Simulation summary

[HSE06 + SOC] α-Sb2Te3: undoped thermopower S at 600 K with relaxation time inversely proportional to the DOS = -8 μV/K, undoped thermopower S at 900 K with relaxation time inversely proportional to the DOS = -15 μV/K
[r²SCAN] GaAl2As3 (space group Cc, monoclinic): one-dimensional rms displacement of Ga atoms at 298 K = 0.090 angstrom, one-dimensional rms displacement of Al atoms at 298 K = 0.089 angstrom, one-dimensional rms displacement of As atoms at 298 K = 0.083 angstrom